Simulation summary

BiInO3 (Pna21), (010) surface, 5.6 Å film by HSEsol => theoretical bandgap energy 3.85 eV
C3Ge3SiSn (Cm, no. 8) by vdW-DF-cx (remark: doubtful: it includes the strain energy of another functional's geometry) => ΔH_mix relative to Ge3Si2C3 (Fmm2) and Ge3Sn2C3 (Fmm2) -8.955 meV per atom
(110) Ir2TaZr surface (P4/mmm, no. 123), 8.4-Å-thick slab by DFT-PBEsol => surface energy per unit area 2.62 J/m2
LaCrF6 (Fm-3m) by r2SCAN+SOC => magnetic moment 0.38 μB per atom
Al6P5Sb (C2), (100) surface, 11.8 Å film by PBEsol+D3(BJ) => VBM depth below vacuum 5.30 eV
fergusonite LuNbO4 (C2/c), Sb substituting for Lu, 25% Sb by r2SCAN+rVV10 => theoretical largest E_g near the Fermi energy 2.644 eV, theoretical energy separation between the highest filled and lowest empty states 2.644 eV
(100) HfInIr2 surface (I4/mmm, no. 139), 8.6-Å-thick slab by r2SCAN+D3(BJ)+SOC => electron work function 4.33 eV
LaMg2Zn2, slab cut parallel to the (100) plane, ≈9-Å-thick layer with the outermost La substituted by Y, indices in the ordered crystal's lattice basis by LDA+SOC => electron work function 3.69 eV
GeSc4Se3 (I4/mmm, no. 139), neutral vacant Se site (site 1 of 2), 32-site supercell by HSEsol => density of states within about 0.4 eV of the Fermi energy 0.334 states/eV per atom
(100) strontium arsenide surface (Immm, no. 71), 6.8-Å-thick slab by DFT-r2SCAN => surface energy per unit area 0.81 J/m2
HfTa3Si2 (Fmm2), (110) surface, 4.4 Å film by DFT-HSE06 (remark: doubtful: it includes the strain energy of another functional's geometry) => surface energy per unit area 2.43 J/m2
(001) NiPd2 surface (Immm, no. 71), 12.2-Å-thick slab by DFT-PBEsol => density of states within about 0.2 eV of the Fermi energy 1.688 states/eV per atom, spin polarisation near the Fermi level -73.99 %, largest single-site spin moment (m_max) 0.943 Bohr magnetons